Simulation summary

HSE06-D3//r2SCAN+rVV10 predicts that SiF4 adsorbed on Si(100)-(2×1), with one H on each dimer atom (coverage 0.85 per nm², intact) (remark: not checked against measurements) has an adsorption energy (negative if bound) of -0.27 eV.
ωB97M-V//r2SCAN+rVV10 predicts that C2H2 adsorbed on hydroxylated α-cristobalite SiO2(101) with 4.9 single Si–OH groups per nm² (coverage 0.61 per nm², intact) (remark: the same calculation in r2SCAN+rVV10 missed its lab check; at best metastable, as a reacted form is lower in r2SCAN+rVV10) has an adsorption energy (negative if bound) of -0.33 eV.
r2SCAN+rVV10 predicts that GeBr4/hydroxylated α-Al2O3(0001), bridging OH density 15.3 nm⁻² (coverage 0.73 per nm², intact) (remark: not checked against measurements) has an adsorption energy (negative if bound) of -0.54 eV.
rev-vdW-DF2//r2SCAN+rVV10 predicts that EtSH adsorbed on hydroxylated monoclinic HfO2(-111), with 2.3 terminal OH and 2.3 bridging OH per nm² (coverage 0.76 per nm², intact) (remark: not checked against measurements) has an adsorption energy (negative if bound) of -0.97 eV.